When an anatase cell of 16 TiO₂ units in which dysprosium replaces 1 of the titanium atoms and fluorine replaces 1 of the oxygen atoms (lowest-energy configuration found, zero stress) is calculated with LDA (remark: the same calculation in r2SCAN+rVV10 missed its lab check; the rutile cell can't hold a distortion that may lower it; these methods wrongly put other TiO2 phases below rutile), the E − E_rutile is -37.5 meV per formula unit.
When one triplet O2 molecule in vitreous TiO₂ (in the limiting constriction of one cell, whose centre lies 1.75 Å from the nearest atom of the undistorted network, shortest contact 2.00 Å for O···O) is calculated with r2SCAN on r2SCAN+rVV10 geometries (remark: not checked against measurements; a learned potential made the glass; bonds of the glass change; the search can miss sites where the gas takes an electron or reacts; what the saddle joins is unconfirmed; the gas is partly an ion, which semilocal DFT favours; some of the gas's spin passes to the glass; a lower path may be missing; the top is approximate, as no saddle converged), the bottleneck energy of the easiest permeation path through the glass, relative to the permeant in vacuum is 3.83 eV and the diffusion barrier (highest point on the lowest-barrier path through the glass, relative to the lowest-energy site) is 2.58 eV.
We ran rev-vdW-DF2 on the N₂ adsorbate on Rh(111) with an existing adlayer of 1.9 C5H4Me per nm² (cell cross-section 1.57 nm^2) and found that its Bader charge on the adsorbate (net) is -0.27 e, its change in surface work function after adsorption is 0.15 eV and its highest unscaled harmonic adsorbate frequency ω_max is 2098 cm-1.
We ran r2SCAN+rVV10 on r2SCAN geometries on one impact of a neutral 50 eV Xe atom on adsorbate-free monoclinic HfO₂(1̄11) (perpendicular incidence, aimed 0.1 Å off the highest Hf atom, path 1.69 Å from O (at the top) and 0.10 Å from Hf (0.9 Å below the top), substrate at 0 K, at maximum force on the projectile) (remark: not checked against measurements; one trajectory, not a mean) and found that its E_pot − E_pot(slab at rest, projectile at ∞) is 31.14 eV.